Computed values

transition-state theory on rev-vdW-DF2//r²SCAN+rVV10 (no better than guessing on published processes) run on bare C54-TiSi2(001) vs. a-HfO2 (6.7 OH/nm²), initial uptake of MoO2Cl2 after the inhibitor pyridine (100 Pa; a full layer wherever it stays), precursor at 10 Pa (remark: this method missed its lab check on sticking probabilities; first steps on ideal surfaces, not a film's selectivity; one patch of a glass that a learned potential made; the limits are for a further step that takes 1 s or no time; the slab has a lower form; this approach missed its lab check on selectivity; uptake on TiSi2(001) is rough) finished: lower limit of log10(uptake rate on TiSi2(001) / uptake rate on HfO2) at 250 °C = -1.0, lower limit of log10(uptake rate on TiSi2(001) / uptake rate on HfO2) at 400 °C = -4.7, lower limit of log10(uptake rate on TiSi2(001) / uptake rate on HfO2) at 550 °C = -6.8, upper estimate of the log10 relative uptake rate, TiSi2 (001) versus HfO2, at 250 °C = 0.0, upper estimate of the log10 relative uptake rate, TiSi2 (001) versus HfO2, at 400 °C = -0.1, upper estimate of the log10 relative uptake rate, TiSi2 (001) versus HfO2, at 550 °C = -0.1